half-Heusler SnPtTi / PBE / static dielectric constant ε0: 26
Sr2TiMnO6 (P4/mmm) / CHGNet 0.3.0 (machine-learned potential) (remark: not the ground state) / volume: 12 Å^3/atom
Ga2In2SSe3 (P3m1) / LDA / volume: 25 Å^3/atom
InLiO (P4222), at 4 GPa / PBE / volume: 16 Å^3/atom
Al4Ni3Pt (Pm), +1% uniaxial strain along [010] / PBE / volume: 13 Å^3/atom
W2Hf4SiGeO16 (P-4m2) / PBEsol / DOS near EF (about ±0.4 eV): 0.397 states/eV per atom
zincblende GaAs / GW (G₀W₀@PBE) / calculated band gap: 1.0 eV [measured: band gap 1.4 eV (cubic, 298 K)]
Mn2K2RbF7 (I4/mmm), +1.5% biaxial strain in the (001) plane, other dimensions held / r2SCAN (remark: not the ground state) / lowest zone-centre optic mode frequency (negative when imaginary): 59.96 cm-1
Zn5S3SeTe (R3m), -3.6% biaxial strain in the (0001) plane / PBE / out-of-plane strain ε⊥ for the (0001) orientation: 2.209 %
Ni3PdSi4 (Pm) / PET-OMat-S (machine-learned potential) (remark: without LO-TO splitting) / highest Γ-point phonon frequency: 405 cm-1
magnetite (Fe3O4) (Fd-3m), +2.4% uniaxial strain along [111] / PBE (remark: not the ground state) / DOS near EF (about ±0.4 eV): 0.945 states/eV per atom / near-EF spin polarization: -33.65 % / largest single-site spin moment (m_max): 3.903 μB / strain energy: 3.033 meV/atom / σ (uniaxial, tension positive): 4.060 GPa [measured: unstrained Fe3O4 (Fd-3m): ordered moment 3.7 μB (powder, for Fe, 298 K, B (octahedral) site, room temperature uncertain)]
Nb2Ta2TeSe7, 2D sheet / PBEsol / DOS near EF (about ±0.2 eV): 0.636 states/eV per atom